First-principles data

We ran GGA-PBEsol on H diffusing along the (11-22)[1-100] STGB of hcp Ru (remark: the same calculation in r2SCAN missed its lab check) and found that its segregation energy from its most stable site in bulk Ru (negative if bound) is -0.13 eV.